Crystal, Space group, System, Theory, Remark, Result
FeBiO4, I41md, -, r²SCAN, "doubtful: a missing or small moment may come from starting with too little spin, or none", largest spin moment on one atom 3.003 μB
VBr2I, Ama2, all spins aligned parallel, rev-vdW-DF2, -, largest spin moment on one atom 1.899 μB; density of states within about 0.4 eV of the Fermi level 0.641 states/eV per atom; spin polarisation near the Fermi level 87.35 %
Cr2PdTe6, P-31m, +1% uniaxial strain along [11-20], HSE12s, -, largest spin moment on one atom 3.313 μB
GdY3Ti4O12, Pm, -, HISS, not the ground state, largest spin moment on one atom 6.941 μB